Calculated properties

Crystal & System & Method & Remark & Reaction energy of the ligand uptake step [eV] \\
\hline
clean Y₂O₃(111) surface of the bixbyite phase & reaction Y(acnac)* + Hacnac(g) → Y(acnac)2* + H* (on O) (acnac = 4-iminopent-2-en-2-olate) at a top Y atom (originally bonded to 5 O), 1.94 nm² surface cell & RPBE//r²SCAN+rVV10 & not checked against measurements; a state may be metastable & -0.76 \\
ZrF₄ (amorphous) & reaction Zr* + F* + SiI4(g) → ZrI* + SiFI3(g) at a top Zr atom (originally bonded to 6 F), 1.39 nm² surface cell & rev-vdW-DF2//r²SCAN+rVV10 & not checked against measurements; one site of one small amorphous model & -0.09 \\